Computed values

Calculations on rhombohedral CsIF6 [R-3, rhombohedral] (ε_biax = +1% in the (10-10) plane) with PET-MAD-S 1.6 (machine-learned potential) yield a mean atomic volume of 19.1 A^3/atom.

Calculations on monoclinic ZrTaAlC [Cm, monoclinic] with r2SCAN yield a density of states within about 0.4 eV of the Fermi energy of 0.329 states/eV per atom, a max. Γ phonon freq. (computed cell) of 652.4 cm⁻¹ and an E_mix (ref. Zr2AlC and Ta2AlC, both R3m) of 4.407 meV/atom.

With M06, we obtain for trigonal Al2BP3 [P3m1, trigonal] a computed smallest valence-to-conduction band gap at the same k-point of 2.827 eV.

Calculations on CaLaZnSbO6 [Cm] with r2SCAN yield an electron band mass of 0.44 m₀.

With HSE06, we obtain for monoclinic CdSn2I6 [C2/m, monoclinic] (uniaxially strained by +1% along [100], zero transverse strain) a computed smallest valence-to-conduction band gap at the same k-point of 2.598 eV.

Calculations on orthorhombic BaAu2P4 [Fddd, orthorhombic] (ε_biax = +2% in the (010) plane) with HISS yield a softest optical mode frequency at q = 0 (negative if unstable) of 13.23 cm⁻¹.

Calculations on tetragonal Tl2AlH5 [P4/mmm, tetragonal] with LDA (remark: doubtful) yield a reciprocal of the direction-averaged inverse hole effective mass of 0.392 m₀.

With PBEsol, we obtain for Ag2CdSnTe4 [I-42m] a ΔHf of -0.15 eV per atom.

With RS-DDH, we obtain for ScInO3 [Pna21] a computed Eg of 4.77 eV.

With PBEsol, we obtain for trigonal Cd3HgSTe3 [P3m1, trigonal] (uniaxially strained by -1.5% along [11-20], zero transverse strain) a strain energy of 1.335 meV/atom and a longitudinal stress in uniaxial tension (+) or compression (−) of -0.930 GPa.

Calculations on tetragonal ZrNI [P4/nmm, tetragonal] with r²SCAN+D3(BJ) yield a computed Eg of 2.13 eV.

With HSE06, we obtain for cubic KAgRbIrH6 [F-43m, cubic] a ΔHf of -0.14 eV per atom.